Simulation summary

Na₃V₂Mn₂H₁₂ (space group P4̄) was studied in r2SCAN+rVV10, where its volume equals 10.3 Å³/atom.
Within r²SCAN, CaSiO₂ (space group P2₁) is found to have a volume of 14.7 Å³/atom.